compound; symmetry; functional; lowest zone-center optical phonon frequency (negative if imaginary) [cm^-1]
CdAuNiSr; R3m, No. 160; HISS; 68.96